La6GeTe3S2 (space group C2/m)
functional: DFT (r2SCAN)
volume: 30.8 Å³ per atom

AgLaMgSi2 (space group I-4m2, no. 119)
functional: DFT (PBEsol)
formation energy: -0.52 eV per atom

ReSeTe (space group F-43m, no. 216)
functional: MACE-MPA-0 (machine-learned potential)
lowest optical phonon at the zone centre (negative if imaginary): 61.48 cm⁻¹

Sc4BiTe3 (space group I4/mmm)
functional: PET-OMat-S (machine-learned potential)
elastic constant C44: 13.05 GPa
Poisson's ratio (Hill average): 0.316
longitudinal speed of sound in a polycrystal: 3.939 km/s
transverse speed of sound in a polycrystal: 2.044 km/s
elastic Debye temperature: 229.7 K

CuCo2Ti3 (space group P-3m1, no. 164), (10-10) surface plane, d_slab = 10.9 Å
functional: BEEF-vdW
density of states within about 0.2 eV of the Fermi level: 1.169 states/eV per atom
spin polarisation near the Fermi level: 5.29 %
largest spin moment on one atom: 0.338 μB

Al2AgCuCo (space group Cmcm, no. 63)
functional: DFT (PBEsol)
net magnetic moment: 0.32 μB per atom

ordered Cd0.8Zn0.2Se (space group R3m, no. 160), (11-20) surface plane, d_slab = 4.2 Å
functional: optPBE-vdW
electron affinity: 4.05 eV

RhPd4 (space group R-3m), (10-11) surface, 4.7 Å film
functional: DFT (r2SCAN)
calculated band gap: 0.00 eV

Cu2CaAsSb (space group P3m1, no. 156)
functional: SCAN
density of states within about 0.4 eV of the Fermi level: 0.448 states/eV per atom

GaRhLa (space group P4/nmm, no. 129), (100) surface plane, d_slab = 4.3 Å
functional: WC
work function: 3.03 eV

ordered HfS1.75Se0.25 (space group Cm, no. 8), sheet, 2-layer slab
functional: r2SCAN+D3(BJ)
mean distance to the nearest neighbour: 2.548 Å
height between the outermost atoms: 9.017 Å
mean spacing of the layers: 5.954 Å

GeSiC (space group I4_1md, no. 109), (110) surface plane, d_slab = 7.1 Å
functional: WC
electron affinity: 4.71 eV

BaSiTe3 (space group P-1, no. 2), (100) surface plane, d_slab = 11.3 Å
functional: SCAN+rVV10
ionization potential: 4.94 eV

TiPrGe (space group P4/nmm, no. 129), (100) surface plane, d_slab = 4.0 Å
functional: PBEsol+U
remark: doubtful
density of states within about 0.2 eV of the Fermi level: 0.881 states/eV per atom

Al4Cu2Ir (space group Cmmm, no. 65)
functional: DFT (PBEsol)
density of states within about 0.4 eV of the Fermi level: 0.227 states/eV per atom
shear modulus (Hill average): 88.59 GPa
Young's modulus (Hill average): 221.4 GPa
Poisson's ratio (Hill average): 0.249

YSI (space group Pmmn, no. 59), sheet, 2-layer slab
functional: rVV10
remark: doubtful
hole mass (harmonic mean over directions): 0.433 m_e

NiCoFe2Ge8 (space group Immm, no. 71)
functional: optB88-vdW
density of states within about 0.4 eV of the Fermi level: 0.382 states/eV per atom
spin polarisation near the Fermi level: 24.56 %
largest spin moment on one atom: 0.660 μB

ordered AlP0.5Sb0.5 (space group I-42d, no. 122), (110) surface plane, d_slab = 4.1 Å
functional: DFT (LDA)
electron affinity: 3.97 eV

Sn2GaY6 (space group P-62m, no. 189)
functional: SevenNet-l3i5 (machine-learned potential)
volume: 28.4 Å³ per atom

AuPt2 (space group I4/mmm, no. 139), (100) surface plane, d_slab = 8.4 Å
functional: v2-sregTM
density of states within about 0.2 eV of the Fermi level: 1.209 states/eV per atom

Ti2AlC MAX phase (space group P63/mmc), N substituting for C, 1 in 8
functional: PBEsol+U
density of states within about 0.4 eV of the Fermi level: 0.374 states/eV per atom

SnCd2Se3S (space group P1, no. 1)
functional: DFT (r2SCAN)
hole mass (harmonic mean over directions): 0.358 m_e
energy of mixing from Cd2SnSe4 and Cd2SnS4 in the I-4 structure: 1.978 meV/atom

Co2YP2 (space group P4/nmm, no. 129)
functional: PBEsol+DMFT
largest lasting moment of a d shell in the paramagnet: 0.331 μB
largest instantaneous moment of a d shell: 1.417 μB

Al2Pt4YMg (space group R-3m, no. 166), (11-20) surface plane, d_slab = 4.3 Å
functional: hybrid DFT (HSE06)
work function: 4.27 eV